compound & space group & case & method & density of states N(E) averaged over approximately E$_F$ ± 0.4 eV [states/eV per atom] \\
\hline
InLa$_{14}$Sn & P4/mmm & neutral missing lanthanum atom (v$_{\mathrm{La}}$) (site 4 of 5), 32-atom cell & TM & 1.460 \\
AuCa$_2$Pt & Amm2 & calcium-site sodium (Na$_{\mathrm{Ca}}$) (next to 4 Au and 3 Pt), 1 in 12 & HSE12 & 0.283 \\
C$_4$Hf$_5$N & C2/m & - & r2SCAN meta-GGA & 0.145 \\
Al$_2$O$_9$Sr$_3$Zr & P$\bar{3}$m1 & aluminum-site tin (Sn$_{\mathrm{Al}}$), 1 in 4 & DFT (PBEsol) & 0.535 \\